First-principles data

Cd3MnAs2I2 (#156) (in the ferromagnetic phase) was studied in DFT-LDA, where its formation energy per atom equals -0.09 eV per atom.

LuCu5 (#216) was studied in DFT (PBEsol), where its volume equals 13.6 Å^3/atom.

Li2AgCl3 (#71) ((100)-plane biaxial strain: +2.4%, cell clamped out of plane) was studied in DFT (PBE), where its CBM effective mass equals 0.44 m₀.

Within MACE-MPA-0+D3(BJ) (machine-learned potential), La5YO9 (#156) is found to have a C44 of 63.97 GPa, a VRH Poisson's ratio of 0.366, a longitudinal wave velocity of the polycrystalline aggregate of 4.962 km s⁻¹, a S-wave velocity of the polycrystalline material of 2.279 km s⁻¹ and a Debye characteristic temperature from elastic data of 305.4 K.

MnNiSe2 (#166) was studied in DFT (PBEsol) (remark: doubtful), where its density equals 6.877 g/cc, its average distance from each atom to its closest neighbor equals 2.516 Å, its a equals 3.597 Å, its lattice parameter c equals 17.55 Å and its Se-site bond length averaged over the 6 nearest neighbours equals 2.541 Å.

AlCu (#11) (under biaxial strain of +1% in the (010) plane) was studied in DFT (PBEsol), where its a equals 6.261 Å, its unit-cell parameter b equals 2.681 Å, its lattice parameter c equals 6.829 Å, its density equals 5.506 g/cc, its average distance from each atom to its closest neighbor equals 2.518 Å and its smallest first-neighbour distance of aluminum equals 2.507 Å. Experimentally, unstrained AlCu (body-centered orthorhombic) has a density of 5.13 g/cm³.

AlGe2TaO6 (#225) was studied in mBJ, where its orientationally averaged effective hole mass (harmonic average) equals 0.497 m₀.

Within DFT (PBE), a sheet of Mo2SeS3 (-0.8% uniaxial strain along a shortest lattice vector) is found to have an ionization energy of 5.64 eV.

Within EAM (force field), WTi2 (I4/mmm) is found to have a volume of 17.0 Å^3/atom.

Within PET-OMAD-S (machine-learned potential), In3La (#123) (lattice parameters set to Li3La values) is found to have a C44 of 19.83 GPa, a VRH Poisson's ratio of 0.302, a longitudinal wave velocity of the polycrystalline aggregate of 3.377 km s⁻¹, a S-wave velocity of the polycrystalline material of 1.797 km s⁻¹ and a Debye characteristic temperature from elastic data of 199.6 K. As measured, unstrained In3La (AuCu3 type, Pm-3m) has a Debye temperature of 170 K (calorimetric, specific heat).

Within MACE-MPA-0+D3(BJ) (machine-learned potential), cubic perovskite LaAlO3 (under biaxial strain of +0.75% in the (001) plane) (remark: without LO-TO splitting) is found to have a highest phonon wavenumber at q = 0 (without LO–TO splitting) of 664 cm-1.

Within revPBE, Na6LiCuS4 (#12) (remark: doubtful) is found to have an orientationally averaged effective hole mass (harmonic average) of 2.562 m₀.

PtOTe (#156) was studied in rev-vdW-DF2, where its formation energy per atom equals -0.33 eV per atom.

Within DFT (PBEsol), RuCoNiSi6 (#156) is found to have an a of 3.830 Å, a lattice parameter c of 9.541 Å, a density of 5.306 g/cc, an average distance from each atom to its closest neighbor of 2.320 Å, a smallest first-neighbour distance of nickel of 2.335 Å and a distance from nickel to the furthest atom in its first coordination sphere of 2.357 Å.

Within MACE-MPA-0 (machine-learned potential), ordered Ta0.5Nb0.5S4 (#89) is found to have a B0 of 54 GPa.

RbOH (#63) (under biaxial strain of +2% in the (001) plane) was studied in PET-OMat-S+D3(BJ) (machine-learned potential) (remark: without LO-TO splitting), where its highest phonon wavenumber at q = 0 (without LO–TO splitting) equals 3715 cm-1.

Within MS2, Cs3ScBr6 (#225) (remark: doubtful) is found to have a CBM effective mass of 2.11 m₀.

Within MACE-MPA-0 (machine-learned potential), Hf3TiCN3 (#99) (under biaxial strain of -2% in the (110) plane) is found to have a volume of 11.1 Å^3/atom.

Within DFT (PBEsol), NiAs-type AuSn is found to have an a of 4.336 Å, a lattice parameter c of 5.540 Å, a density of 11.62 g/cc, an average distance from each atom to its closest neighbor of 2.816 Å, a smallest first-neighbour distance of gold of 2.770 Å and a distance from gold to the furthest atom in its first coordination sphere of 2.861 Å. As measured, it has a = 4.328, c = 5.523 Å (hexagonal) and a density of 11700 kg/m³ (δ).

YInN2 (#123) was studied in PET-OMAD-S (machine-learned potential), where its formation energy per atom equals -0.82 eV per atom.

Within DFT (PBEsol), Cs2PtI3F3 (#42) is found to have a lowest optical phonon frequency at Γ (imaginary shown as negative) of -31.67 cm-1.

Within DFT (PBEsol), ordered ZnSe0.75S0.25 (#221) is found to have a lowest optical phonon frequency at Γ (imaginary shown as negative) of -182.9 cm-1.

Within DFT (PBE), Hf4AuCu (#12) (under biaxial strain of -1% in the (001) plane) is found to have an a of 11.76 Å, a unit-cell parameter b of 3.187 Å, a lattice parameter c of 6.494 Å, a density of 13.81 g/cc, an average distance from each atom to its closest neighbor of 2.886 Å and a smallest first-neighbour distance of copper of 2.864 Å.

Within DFT-LDA, spinel Y2CdS4 (#227) (under biaxial strain of +3% in the (001) plane) is found to have a volume of 24.4 Å^3/atom.

Within PET-OMAD-S (machine-learned potential), CdZn5O6 (#25) is found to have a volume of 12.4 Å^3/atom.

A sheet of SnPtS4 was studied in DFT (PBEsol), where its CBM effective mass equals 0.52 m₀.

TiW2NbSi4 (#25) was studied in PET-OMat-S (machine-learned potential), where its formation energy per atom equals -0.22 eV per atom.

InGa3Al2N6 (#156) was studied in DFT (PBEsol), where its calculated smallest direct gap equals 1.020 eV.

Within DFT (PBEsol), InBNSb (P3m1) (+2.4% biaxial strain in the (0001) plane) (remark: without LO-TO splitting) is found to have a highest phonon wavenumber at q = 0 (without LO–TO splitting) of 845 cm-1.

InGaAlP3 (Cm) (at 2 GPa) was studied in GW (G0W0 from PBE), where its calculated smallest direct gap equals 2.345 eV.

Within DFT (PBEsol), MgCuZn2O4 (#111) (remark: doubtful: it includes the strain energy of another functional's geometry) is found to have a formation energy per atom of -1.46 eV per atom.

La4N2Te3 (#58) was studied in DFT (PBE), where its CBM effective mass equals 0.66 m₀.